As measured, unstrained Zn2SiO4 (willemite, R-3) has a band gap of 5.4 eV. HSE06 predicts that zinc silicate phase III ((010) in-plane biaxial strain of +1%, no out-of-plane cell relaxation) has a calculated min. direct gap of 4.657 eV.